BEEF-vdW run on ordered Hf0.5Ti0.5IrCoZn [P-4m2, no. 115] (remark: doubtful: the average over energy may be far from the value at the Fermi level itself, and can even change the other way) finished: mean density of states in a window of roughly ±0.4 eV centred on EF = 0.409 states/eV per atom
r2SCAN+SOC run on In3Ga2Te5 [I4/mmm], (110) surface, 9.1 Å film (remark: doubtful: it includes the strain energy of another functional's geometry) finished: surface energy γ = 0.24 J/m²
PBEsol run on MnCuGa [P63/mmc] finished: polycrystalline transverse sound velocity = 2.943 km/s, Debye temperature from elastic constants = 418.5 K
HSEsol run on ordered Ta0.25Nb0.75N [Amm2, no. 38] finished: computed E_LUMO − E_HOMO = 0.000 eV